Calculated properties

formula & system & theory & remark & result \\
\hline
HfO$_2$ in the tetragonal P42/nmc phase with 12.5% yttrium and 6.25% molybdenum substitution on the cation sublattice & stress-free, Hf$_{26}$Y$_4$Mo$_2$O$_{64}$ SQS supercell, one configuration & r2SCAN+rVV10 & the tetragonal cell is distorted, and is tetragonal only on average & average Bader charge per Y atom 2.26 e; average Bader charge per Hf atom 2.74 e; average Bader charge per Mo atom 2.85 e; average Bader charge per O atom -1.34 e \\
antipolar orthorhombic (Pbca) Hf$_{0.5}$Zr$_{0.5}$O$_2$ co-doped with 6.25 cat.% Y and 6.25 cat.% P & stress-free, Hf$_{14}$Zr$_{14}$Y$_2$P$_2$O$_{64}$ SQS supercell, one configuration & r2SCAN+rVV10 & - & average Bader charge per Y atom 2.26 e; average Bader charge per Hf atom 2.73 e; average Bader charge per Zr atom 2.69 e; average Bader charge per P atom 3.84 e; average Bader charge per O atom -1.38 e \\